DFT results

We ran hybrid DFT (HSE06) on Ba2BiBr in R-3m and found that its atomic volume is 43.9 Å3/atom.